{"compound": "Si-I", "system": "substitutional Ni dopant (Ni_Si), charge +1, spin 1/2, about C3v symmetry, nucleus: Ni with 4 Si at 2.28 to 2.29 Å, part of the defect and with the most spin", "method": "r²SCAN on HSE06 geometries", "remark": "not checked against measurements; sensitive to the k-mesh; rough, as it's sensitive to the k-mesh", "nickel-61 quadrupolar coupling constant C_Q [MHz]": -27.1}
{"compound": "C", "space_group": "Fd-3m", "system": "Mo on C's site, charge +1, 1 unpaired electron, no free-carrier scattering, 1e20 defects/cm³", "method": "PBEsol (partly with r²SCAN force constants) + T-matrix and Boltzmann transport", "remark": "the same calculation in r2SCAN missed its lab check on dopants that give free carriers; leaves out scattering by the defect's spin or reorientation; rough, as its electronic state depends on the k-points; sensitive to a small gap between the defect's levels", "avg. phonon-defect scattering rate (ΔIFC only, f = 4 THz) [ns⁻¹]": 88, "avg. phonon-defect scattering rate (ΔIFC only, f = 6 THz) [ns⁻¹]": 190, "avg. phonon-defect scattering rate (ΔIFC only, f = 8 THz) [ns⁻¹]": 83, "avg. phonon-defect scattering rate (ΔIFC only, f = 12 THz) [ns⁻¹]": 190, "avg. phonon-defect scattering rate (ΔIFC only, f = 16 THz) [ns⁻¹]": 210, "avg. phonon-defect scattering rate (ΔIFC only, f = 24 THz) [ns⁻¹]": 120}
{"compound": "(110) ZnF2", "system": "ligand transfer F* + BCl3 → Cl* + BFCl2, which hands Cl to a top Zn atom (originally bonded to 5 F), simulation cell with a 1.65 nm² cross-section parallel to the surface", "method": "RPBE//r²SCAN+rVV10", "remark": "not checked against measurements", "binding energy of the reactant on the surface before reaction (negative if bound) [eV]": 0.00, "ΔE (separated reactants → separated products) [eV]": -0.62}
{"compound": "a Si dangling bond (backed by two C and one N) with added H near the interface of nitrided SiO2 on 4H-SiC(11-20)", "system": "0.7 Å into the 4H-SiC from interface 2", "method": "HISS", "remark": "one site in one model; a lower structure may be missing; the same calculation in HSE06 missed its lab check", "energy change on passivation with the atomic chemical potential set by H2 molecules and the Fermi level at the center of the 4H-SiC bandgap (negative if energy is released) [eV]": -1.73}
{"compound": "NiCl2(10-14) with an extra NiCl2 formula unit", "system": "reaction Ni(py)* + pyridine(g) → Ni(py)2* (py = pyridine) at the added Ni atom (originally bonded to 4 Cl), simulation cell with a 1.44 nm² cross-section parallel to the surface", "method": "rev-vdW-DF2//r²SCAN+rVV10", "remark": "not checked against measurements", "ligand uptake energy (negative = exothermic) [eV]": -0.99}
{"compound": "a-SiO2 with a surface OH coverage of 4.1 per nm²", "system": "reaction [CHO2]* + Mo(CO)6 → [CHO2]Mo(CO)5* + CO at a full inhibitor layer of HCOOH (bound by HCOOH + OH* → CHO2* + H2O; 4.1 per nm²), less one molecule per cell,, lateral cell area 1.45 nm², under 10 Pa of gas", "method": "transition-state theory on r²SCAN+rVV10", "remark": "not checked against measurements; one patch of a glass that a learned potential made; the slab has a lower form; with estimated vibrations", "Arrhenius activation energy for desorption of the gaseous product at 250 °C [eV]": 0.06, "log10 of the pre-exponential factor for product desorption in s⁻¹ at 250 °C": 13.5, "log10 of the desorption rate constant of the gaseous product in s⁻¹ at 250 °C": 12.9}
{"compound": "vapor-phase elimination of atomic I from SnBrI to give SnBr", "method": "B2GP-PLYP-D3(BJ)//ωB97X-D3(BJ)", "remark": "not checked against measurements", "bond strength (BDE, 0 K) [eV]": 2.75}
{"compound": "low-density a-InGaZnO4 (ρ = 4.75 g/cm³)", "system": "O atom (bonded to 2 In and 1 Zn; 3.89 Å from the defect) at interstitial H (charge +1; as a hydroxyl; nearest metals In at 2.5 Å, In at 2.6 Å, In at 2.7 Å, Zn at 2.9 Å and Ga at 3.2 Å)", "method": "DFT-r2SCAN", "remark": "such values missed their lab check; a learned potential made the glass", "¹⁷O quadrupolar coupling constant C_Q [MHz]": 4.62, "EFG tensor asymmetry": 0.80}
{"compound": "splitting of adsorbed O2 into 2 adsorbed oxygen atoms on the iridium (111) surface carrying 1.9 CH2CHCH2 species per square nanometer", "system": "1.03 nm² of surface per periodic cell", "method": "rev-vdW-DF2", "remark": "not checked against measurements", "reaction energy E_rxn, non-interacting separate adsorbates [eV]": -2.18}
{"compound": "rhombohedral Bi2Te3", "system": "H interstitial (H_i)", "method": "DFT-HSE06", "remark": "a lower state may be missing; spin-orbit coupling matters here, and is left out; this method missed its lab check", "ε(+1/−1) − E_v [eV]": 0.61, "E_c − ε(+1/−1) [eV]": 0.23}
{"compound": "Ru self-diffusion along the Σ7 (21-30)[0001] symmetric tilt grain boundary in hcp Ru", "method": "DFT-r2SCAN", "remark": "this method missed its lab check", "V_Ru formation energy [eV]": 1.24, "Ru self-interstitial atom formation energy [eV]": 1.36}
{"compound": "Ru4 cluster adsorbed on monolayer MoS2", "system": "most stable isomer lying flat on the surface", "method": "r²SCAN+rVV10", "smallest Ru-Ru separation within the cluster [Å]": 2.23, "min. distance to a surface sulfur atom [Å]": 2.13, "Σq_Bader over the cluster atoms [e]": 0.89, "Hirshfeld net spin population N↑ − N↓ of the cluster [μB]": 2.0, "E_adh (vs. isolated cluster at its as-adsorbed geometry, positive if bound) [eV]": 5.89}
{"compound": "amorphous In-Ga-Zn oxide (In:Ga:Zn = 10:1:1)", "system": "O atom (bonded to 4 In; 2.78 Å from the defect) at an O vacancy holding one H (charge +1; as H on metal; the missing O was bonded to 4 In; nearest metals In at 2.1 Å, In at 2.2 Å, In at 2.3 Å, In at 2.6 Å and In at 3.5 Å)", "method": "HSE06 on r²SCAN geometries", "remark": "such values missed their lab check; a learned potential made the glass", "¹⁷O quadrupolar coupling constant C_Q [MHz]": 1.98}
{"compound": "β-Si3N4(0001) with 6.0 NH2 and 6.0 NH per nm²", "system": "reaction Hf-N-H* + BCl3 → Hf-N-BCl2* + HCl (next cycle's ligand exchange; following N-H* + HfCl4 → N-HfCl3* + HCl and then N-HfCl3* + NH3 → N-HfCl2(NH2)* + HCl and then N-HfCl2(NH2)* + NH3 → N-HfCl(NH2)2* + HCl and then N-HfCl(NH2)2* + NH3 → N-Hf(NH2)3* + HCl; the grafted Hf is bonded to one N and two NH2 of the surface), 1.50 nm² cell", "method": "rev-vdW-DF2//r²SCAN+rVV10", "remark": "not checked against measurements", "pre-reaction adsorption energy, negative when bound [eV]": -2.23, "energy of the separated products relative to the separated reactants [eV]": -1.60, "reaction energy to the adsorbed product state, referenced to the separated reactants, before desorption [eV]": -2.13, "product desorption energy [eV]": 0.53}
{"compound": "oxygen vacancy defect in an amorphous SiO2 capacitor with top and bottom TiN(001) electrodes and 1.7 more oxygen atoms per nm²", "system": "interface #1, 8.5 Å from the electrode's outermost atomic layer, in amorphous SiO2, CN = 2 (Si), 8.6×10¹³/cm²", "method": "LAK", "remark": "one site in one model; not checked against measurements", "E_f at the electrode's E_F (O2 molecule reference) [eV]": 5.40, "scavenging energy of this site's O into the electrode onto an inner N site, the displaced N moving towards or into the interface (negative if favorable) [eV]": 3.21, "energy cost of moving oxygen from this site into an existing nitrogen vacancy in the electrode (negative when favourable) [eV]": 0.88, "relocation energy of oxygen from this site to the nearest interface (negative if favorable) [eV]": 1.41}
{"compound": "gas-phase dissociative ionization e⁻ + InBr3(NHMe2) → InBr3 + HNMe2⁺ + 2 e⁻", "method": "r²SCAN-D4//ωB97X-D3(BJ)", "remark": "not checked against measurements", "thermodynamic threshold (T = 0 K) [eV]": 9.35}